Computed values

Compound; Case; Method; Remark; Result
elementary step Co(CH2CHCH2)(CO)3* → Co(CH2CHCH)(CO)3* + H* on CoSi(100) (Co/Si termination, CH2CHCH2 precoverage 2.6 nm⁻²); slab area 1.56 × 10⁻¹⁴ cm² per cell; rev-vdW-DF2; "this method missed its lab check on clean surfaces' barriers; any barrier to entering the layer is left out"; apparent activation barrier, referenced to the gas-phase reactant -0.88 eV
WSe2 monolayer; one impact of a neutral 25 eV Xe atom, 0° incidence, targeted 0.1 Å from the highest W, straight-line path 1.84 Å from one top-layer Se atom and 1.87 Å from another, 0 K slab, z positive into the surface from the host's highest atom; r2SCAN molecular dynamics; one trajectory, not a mean; "kinetic energy of the substrate at t = 77.9 fs 7.34 eV; kinetic energy of the substrate at t = 119.1 fs 6.57 eV; kinetic energy of the substrate at t = 161.1 fs 4.48 eV; kinetic energy of the substrate at t = 196.7 fs 10.74 eV; kinetic energy of the substrate at t = 250.8 fs 11.09 eV; kinetic energy of the substrate at t = 276.9 fs 11.12 eV"
α-cristobalite SiO2(101) with 4.9 Q³ silanols/nm²; "Mo atom (in C10H26MoN3O; bonded to 3 N and O, and to O of the surface) of the adsorbed product of the step O-Mo(NtBu)2(NMe2)* + H2O → O-Mo(NtBu)(NHtBu)(NMe2)(OH)* (earlier: Mo(NtBu)2(NMe2)2 binds at O-H and loses NMe2 as HNMe2), at a coverage of 0.61/nm²"; PBEsol ΔSCF on r2SCAN+rVV10 geometries; "not checked against measurements; the product may have lower forms; less sure for a transition metal in a compound"; core-level Mo 3d5/2 binding-energy shift (relative to Mo bonded to 4 N in gaseous Mo(NtBu)2(NMe2)2) 1.62 eV
pristine cobalt (0001) substrate; "Cl atom (in Cl2Mo; bonded to Mo, and to Co of the surface; one of 2 alike) of the adsorbed product of the step MoCl3* → MoCl2* + Cl* (earlier: MoCl5 dissociates at its bond to Cl, then the fragment gives Cl to the face), at a coverage of 1.19/nm²"; PBEsol ΔSCF on r2SCAN+rVV10 geometries; "its lab check passed, but had no case like this; the product may have lower forms"; BE(Cl 2p3/2) relative to the Fermi edge with single-line experimental calibration 198.68 eV
in-layer Pd interstitial defect in free-standing ML 2H-MoSe2; -; HSE06; "the same atoms are lower as another defect; such values missed their lab check"; "trap level E_t − E_v (2+/+) -0.16 eV; trap depth E_c − E_t (2+/+) 2.14 eV; ε(+2/+1) vs. vacuum -5.89 eV; trap level E_t − E_v (+/0) 0.62 eV; trap depth E_c − E_t (+/0) 1.36 eV; ε(+1/0) vs. vacuum -5.11 eV"
one C atom on suspended monolayer hexagonal BN with a tetravacancy of one N and its three bonded neighbours; as landed; r2SCAN+rVV10; bonds of the sheet break open; calculated Γ-point band gap (68-atom sheet supercell) 0.43 eV
a shorted capacitor of polar (Pca21) Hf0.5Zr0.5O2 (001) between Ta-ended TaN(111) electrodes; 8 cation planes thick, ordered alloy, rock-salt TaN strained to fit the film, abrupt single-domain model, polarization counted from cubic fluorite, with 1/2 H added for each outermost cation at its top interface; r2SCAN+rVV10; "not checked against measurements; an electrode reconstructed; such voltages were far off in lab checks, mostly with the wrong sign"; top-minus-bottom electron barrier asymmetry at D = 0, expressed as a voltage -0.46 V
reaction PtCl2(CO)2* → PtCl2(CO)* + CO* on Si-terminated PtSi(011) (axes b < a < c) precovered with 2.5 H per nm²; slab area 1.58 × 10⁻¹⁴ cm² per cell; r2SCAN+rVV10//rev-vdW-DF2; "the same calculation in rev-vdW-DF2 missed its lab check on clean surfaces' barriers; a lower path, on which other bonds change too, may exist; the clean surface's value is doubtful"; ΔE_a,app (covered − clean), with gas-phase reference states 0.11 eV
pristine palladium (100) surface; recoil ejection of Pd from the surface, topmost Pd atom kicked along the outward surface normal, bonded by 8 Pd-Pd bonds, 1.21 nm² supercell, T = 0 K; r2SCAN; "this method missed its lab check on differences between elements' cohesive energies; r2SCAN probably overstates the slab's magnetism"; energy required to fully detach neutral Pd without re-optimisation of any atomic positions 4.87 eV
amorphous Ta3N5; reaction Ta-N + H2 → Ta-H + H-N of one molecule with one Ta-N bond, at one 2.18 Å bond picked as typical, with the attacked Ta bonded to 6 N, and the leaving N to 3 Ta at angles of 92° and 95° to the bond, at the transition state; r2SCAN+rVV10; "a learned potential made the glass; the attacked bond doesn't fully break"; "imaginary normal-mode frequency with the remainder of the glass matrix immobilized 975 cm^-1; distance between the attacked Ta and the leaving N 2.23 Å; distance from the molecule-derived attacking H to the attacked Ta site 2.05 Å; attacking hydrogen–transferred hydrogen separation 0.95 Å; leaving N–transferred H separation 1.39 Å"
dissociation of adsorbed Rh(CH3C(O)CHC(CH2)O)(C2H4)2 into adsorbed Rh(C2H4)2 and adsorbed CH3C(O)CHC(CH2)O on Rh(100); -; rev-vdW-DF2; "this method missed its lab check; the barrier may be too low, as DFT didn't follow the whole path; the saddle is mainly another motion than the bond's breaking"; activation energy from the adsorbed reactant 0.51 eV
cleavage of a bond to H in SiH2N(C(CH3)(NCH3))(CH3)* forming SiHN(C(CH3)(NCH3))(CH3)* and H* on CoSi2(110) terminated by a mixed Co/Si layer; -; rev-vdW-DF2; this method missed its lab check; activation energy from the adsorbed reactant 0.13 eV
4H-silicon carbide; interstitial Au atom (Au_{i}), 4H polytype, charge -1, on the Si site with 4 C at 1.88 to 1.89 Å, atom: C with 3 Si at 1.81 to 1.82 Å and 1 Au at 2.07 Å, 2.1 Å from the defect; PBEsol ΔSCF on r2SCAN geometries; such values missed their lab check; "C 1s core-level shift relative to the same site in the perfect crystal -1.12 eV; C 1s XPS chemical shift vs. the mean of all carbon sites in the defect-free crystal -1.14 eV"
rupture of the Hf–O linkage of Hf(OH)3–OSi(OH)3 (a molecular model of hafnium silicate) on reaction with H3PO4 in water; extra explicit waters: 3, etchant: 1 M, path: new group binds to the metal first; LC-ωPBE-D3(BJ)/SMD//B3LYP-D4; "this method missed its lab check; the metal has fewer neighbors than in many solids, so may react far more easily than its film; the metal may hold too few waters; ωB97M-V's barriers on metals are below measured ones; forms with a further bridge, which can be much lower, were left out"; log10(k_Eyring/s⁻¹) per bond at 25 °C with 1 mol/L etchant 2.8
CH2OH surface species on a NiAl(100) slab with aluminum termination; -; rev-vdW-DF2; -; "net adsorbate charge (Bader partitioning of the electron density) -0.89 e; Δφ on adsorption at 1.0 nm² per adsorbate -0.54 eV; harmonic ν_max of the adsorbate 3580 cm^-1"
pristine copper (111) substrate; S atom (bonded to 4 F, and to Cu of the surface) of intact adsorbed SF4, at a coverage of 1.14/nm²; RPBE ΔSCF on r2SCAN+rVV10 geometries; not checked against measurements; XPS chemical shift of S 2p3/2 vs. S bonded to 4 F in SF4(g) (adsorbate-free surface work function added) -4.71 eV
breaking of the In-As bond in a cluster model of InAs, In(OH)2(H2O)-AsH2, on reaction with HF in the aqueous phase; extra explicit waters: 4, etchant: 1 M, path: new group binds to the metal first; r2SCAN-D4/SMD//B3LYP-D4; "this method missed its lab check; no saddle was found, so a constrained structure stands in for it; includes the metal's uptake of water; the metal may hold too few waters"; G(TS1) − G(separated reactants) for In–F formation at 25 °C 8.0 kJ/mol
amorphous InGaZnO4; reaction Zn-O + H2 → Zn-H + H-O of one molecule with one Zn-O bond, at one 2.05 Å bond picked as typical, with the attacked Zn bonded to 5 O, and the leaving O to 2 In and 2 Zn at angles of 94°, 101° and 118° to the bond, with the molecule beside it, before it reacts; r2SCAN+rVV10; a learned potential made the glass; "distance between the attacked Zn and the leaving O 2.09 Å; distance from the molecule-derived attacking H to the attacked Zn site 2.69 Å; attacking hydrogen–transferred hydrogen separation 0.75 Å; leaving O–transferred H separation 2.38 Å"
PH3 adsorbed on the bare a-Al2O3 surface (a = amorphous); associative (non-dissociative) adsorption at 0.90 nm⁻²; r2SCAN+rVV10; "not checked against measurements; one small patch, and a learned potential made the glass"; adsorption energy, defined as E(adsorbate/surface) − E(surface) − E(free adsorbate) -0.85 eV
Ru(dmbd)(CO)3 adsorbed on Ru(10-15) precovered with 1.2 dmbd per nm²; 1.69 nm² cell, dmbd: 2,3-dimethylbutadiene; rev-vdW-DF2; an adsorbed state may be short-lived; "shortest adsorbate-surface Ru-Ru bond length 2.60 Å; smallest bond length between C of the adsorbate and Ru of the surface 2.10 Å; smallest bond length between O of the adsorbate and Ru of the surface 2.39 Å; longest C–C bond in the adsorbed species 1.52 Å; longest intra-adsorbate Ru-C bond length 2.33 Å; longest intra-adsorbate C-O bond length 1.28 Å"
the reaction AlH(EtCp)* → AlH* + (EtCp)* on Al/Co-terminated CoAl(110); -; harmonic transition-state theory on rev-vdW-DF2; "this method missed its lab check on barriers; an adsorbate's ring lies on the surface, and has nearly left its metal; no saddle, and the path may rise further"; "log10(k_1/s⁻¹), forward step, T = 200 °C 5.3; log10(k_1/s⁻¹), forward step, T = 300 °C 6.8; log10(k_1/s⁻¹), forward step, T = 400 °C 7.8"
gaseous CoCp(CO)(thf); name: carbonyl(cyclopentadienyl)(tetrahydrofuran)cobalt; ωB97M-V//ωB97X-D3(BJ); "a ground state's spin is unsure; spin-contaminated"; cation relaxation energy (E_relaxed − E_neutral geometry) -0.64 eV
slab model of the monoclinic Hf0.5Zr0.5O2 (110) surface (P21/c, free-standing, 8 cation layers); alternate-plane Hf/Zr ordering, 3 O_ads (peroxo) per 38 Å² on each side; r2SCAN+rVV10; not checked against measurements; "eff. coordination no., cation layer 1 from the higher-vacuum-level side 6.6; eff. coordination no., cation layer 2 from the higher-vacuum-level side 7.1; eff. coordination no., cation layer 3 from the higher-vacuum-level side 6.6; eff. coordination no., cation layer 4 from the higher-vacuum-level side 6.7; eff. coordination no., cation layer 5 from the higher-vacuum-level side 6.7; eff. coordination no., cation layer 6 from the higher-vacuum-level side 6.7"
the gas-phase dissociative electron attachment e⁻ + AcOtBu → OtBu⁻ + CH3CO; parent molecule: tert-butyl acetate; CCSD(T)//ωB97X-D3(BJ); not checked against measurements; thermodynamic energy threshold E_thr at 0 K 2.36 eV